DFT results

crystal	space group	method	result
K₄Ce₃PaS₈	R-3m	r2SCAN+rVV10	mean K Bader volume 21.0 Å³; mean Ce Bader volume 21.0 Å³; mean Pa Bader volume 21.3 Å³; mean S Bader volume 33.9 Å³
zinc orthotitanate	C2	r²SCAN	mean Zn Bader volume 9.7 Å³; mean Ti Bader volume 6.8 Å³; mean O Bader volume 12.3 Å³
Ca₃RhAg₂	Cmmm	r²SCAN	mean Ca Bader volume 14.2 Å³; mean Rh Bader volume 32.2 Å³; mean Ag Bader volume 31.9 Å³
YCu₅Al₇	Imm2	r²SCAN	mean Y Bader volume 15.4 Å³; mean Cu Bader volume 17.6 Å³; mean Al Bader volume 12.3 Å³